Compound & Space group & Method & Mean atomic volume [Å^3/atom] \\
\hline
PdAl$_3$ intermetallic & P2$_1$/m, #11 & r²SCAN & 15.6 \\
Sc3Ni6Pb5 & Immm & r²SCAN & 18.1 \\